Calculated properties

| compound | space group | system | functional | remark | result | measured |
|---|---|---|---|---|---|---|
| rutile tin(IV) oxide | - | - | HSE06@PBE | - | calculated smallest direct gap 2.696 eV | band gap = 3.5 eV (approximate) |
| Si3C2Ge | C2 | (100) surface, 10.2 Å film | SevenNet-0 (machine-learned potential) | - | surface energy 0.9 J/m² | - |
| AgBiAsI | R3m | (11-20) surface, 10.4 Å film | HSE06+D3(BJ) | doubtful: the cells may differ in a second way, such as a distortion that only some of them made, so their differences needn't come from the stated change | electron affinity 4.2 eV | - |
| monoclinic GeSiN2O | Cm, No. 8 | Al at the Si position (Al_Si), 25% Al doping | PBEsol | - | net spin moment of the cell 0.915 μB; largest spin moment on one atom 0.094 μB | - |
| tetragonal lanthanum orthoarsenate (LaAsO4) | I4_1/amd, No. 141 | - | PBE | - | shear modulus (Hill average) 35.47 GPa; Young's modulus (Hill average) 95.57 GPa; elastic constant C11 174.3 GPa; elastic constant C12 32.46 GPa; elastic constant C13 78.42 GPa; elastic constant C33 248.9 GPa | - |
| monoclinic WMoS2Se2 | Pm, No. 6 | two-dimensional structure, 2L | r2SCAN+D3(BJ) | - | mean electron mass 0.45 electron masses | - |
| hexagonal SiSbAsO7 | P6_3, No. 173 | - | PBEsol | doubtful: the cell and its end members may not have kept one structure | energy of mixing from SiSb2O7 and SiAs2O7 in the P63/m structure 17.45 meV/atom | - |
| trigonal MoTiS3Te | P3m1, No. 156 | - | LDA | - | largest spin moment on one atom 0.000 μB | - |